DFT results

With PET-OMat-S (machine-learned potential), we obtain for a neutral H interstitial in stishovite (SiO2) (P42/mnm) (24-atom cell, Si-rich) a formation energy E_f of 2.8 eV.

With SevenNet-0 (machine-learned potential), we obtain for a neutral missing H atom in PbHCl (P63/mmc, no. 194) (24 atoms per supercell, pure elements as reference) a formation energy E_f of -0.5 eV.

With DFT (r2SCAN), we obtain for a neutral In vacancy (next to 1 As and 3 Sb) in In4GaAs2Sb3 (Cm) (30-atom cell, from the pure elements) a formation energy E_f of 2.4 eV.

With DFT (LDA), we obtain for neutral interstitial H in aluminum nitride (AlN) (48-atom cell, Al-rich growth conditions) (remark: doubtful: it includes the strain energy of another functional's geometry) a formation energy E_f of 2.6 eV.

Calculations on neutral interstitial Li in ordered Hf0.75Zr0.25O2 (Pmm2, no. 25) (24 atoms per supercell, pure elements as reference) with SevenNet-l3i5 (machine-learned potential) yield a formation energy E_f of 1.2 eV.

Calculations on a neutral missing In atom in yttrium indium nitride Y3InN4 (R-3m, no. 166) (biaxially strained by +1.2% in the (0001) plane ({111} in cubic notation), cell of 32 atoms, elemental reference states) with r²SCAN+D3(BJ)-ATM (remark: doubtful) yield a formation energy E_f of 5.9 eV.

Calculations on neutral interstitial O in B2AsSb (P-4m2, no. 115) (32 atoms per supercell, pure elements as reference) with SevenNet-0 (machine-learned potential) yield a formation energy E_f of -1.2 eV.

With PET-OMat-S (machine-learned potential), we obtain for neutral Zr on the Ti site in ordered Zr0.5Ti0.5O2 (Pnc2, no. 30) (24 atoms per supercell, pure elements as reference) a formation energy E_f of -1.0 eV.

Calculations on neutral Al on the Ga site in copper aluminum gallium sulfide Cu2AlGaS4 (I-4, no. 82) (32 atoms per supercell, pure elements as reference) with PBE+D3(BJ) (remark: doubtful: it includes the strain energy of another functional's geometry) yield a formation energy E_f of -0.9 eV.

Calculations on neutral Sn on the Ge site in ordered Sn0.5Ge0.5O2 (Cmmm, no. 65) (24 atoms per supercell, pure elements as reference) with SevenNet-l3i5 (machine-learned potential) yield a formation energy E_f of -0.1 eV.

Calculations on a neutral missing Se atom (next to 3 Mo) in ordered W0.5Mo0.5Se2 (P-6m2, no. 187) (24 atoms per supercell, pure elements as reference) with PBE+D3(BJ) yield a formation energy E_f of 3.2 eV.

Calculations on neutral Se on the W site (next to 6 Se) in ordered WS0.5Se1.5 (P3m1, no. 156) (24 atoms per supercell, pure elements as reference) with PBE+D3(BJ) yield a formation energy E_f of 5.0 eV.

Calculations on a neutral missing Ti atom in titanium iridium oxide TiIrO4 (Cmmm, no. 65) (24 atoms per supercell, pure elements as reference) with DFT-PBEsol yield a formation energy E_f of 9.6 eV.

With DFT-PBE, we obtain for a neutral missing Te atom (next to 2 Bi and 1 Sb) in a sheet of BiSbSeTe2 (20 atoms per supercell, pure elements as reference) a formation energy E_f of 1.4 eV.

With DFT-PBE, we obtain for a neutral O self-interstitial in Zr2HfSiO8 (I-4, no. 82) (24 atoms per supercell, pure elements as reference) (remark: doubtful: it includes the strain energy of another functional's geometry) a formation energy E_f of 2.7 eV.

Calculations on a neutral In vacancy (site 4 of 5) in a sheet of In5GaSe6 (36-atom cell, from the pure elements) with DFT (r2SCAN) yield a formation energy E_f of 2.8 eV.

With DFT (LDA), we obtain for a neutral B interstitial in BN (Cmc21) (under +1% of biaxial strain in the (11-20) plane, 32-atom cell, N-rich) (remark: doubtful: it includes the strain energy of another functional's geometry) a formation energy E_f of 13.9 eV.

With DFT-PBE, we obtain for a neutral N vacancy in HfZrCN (P4/mmm) (32-atom cell, from the pure elements) a formation energy E_f of 3.6 eV.

With DFT-PBEsol, we obtain for a neutral O vacancy (next to 5 Mg and 1 Zn) in Mg5Zn2O7 (C2/m) (56-atom cell, from the pure elements) a formation energy E_f of 6.0 eV.

Calculations on a neutral Pb-on-Sn antisite in PbSnO3 (Cmcm) (30-atom cell, from the pure elements) with optB88-vdW (remark: doubtful: it includes the strain energy of another functional's geometry) yield a formation energy E_f of 2.5 eV.

Calculations on neutral Ag on the Sb site in pyrargyrite silver thioantimonite (28 atoms per supercell, pure elements as reference) with DFT-PBEsol yield a formation energy E_f of 1.7 eV.

With MACE-MPA-0 (machine-learned potential), we obtain for a neutral missing Hf atom in hafnium tantalum carbide HfTaC2 (R-3m, no. 166) (28 atoms per supercell, pure elements as reference) a formation energy E_f of 5.9 eV.

With DFT-PBEsol, we obtain for a neutral missing Sc atom (site 3 of 3) in B-type scandium oxide (45-atom cell, Sc-rich growth conditions) (remark: doubtful: it includes the strain energy of another functional's geometry) a formation energy E_f of 12.8 eV.

With DFT (r2SCAN), we obtain for a neutral missing Zr atom (site 2 of 2) in hafnium zirconium nitride Hf2Zr2N3 (R3m, no. 160) (28 atoms per supercell, pure elements as reference) (remark: doubtful: it includes the strain energy of another functional's geometry) a formation energy E_f of 3.5 eV.